Formula  System  Functional  Average effective coordination number of Tb  Average bond distance of Tb to its bonded neighbors [Å]  Average effective coordination number of Hf  Average bond distance of Hf to its bonded neighbors [Å]  Average effective coordination number of O  Average bond distance of O to its bonded neighbors [Å]
Tb-doped monoclinic HfO2 (P21/c) with Tb on 6.25% of cation sites and charge-compensating vacancies on 1.56% of O sites  fully relaxed, single Hf30Tb2O63 SQS  r2SCAN+rVV10  6.8  2.281  6.6  2.123  3.4  2.130